{"compound": "Zn4SeS3", "space_group": "Cm", "method": "GGA-PBEsol", "bulk modulus B [GPa]": 75}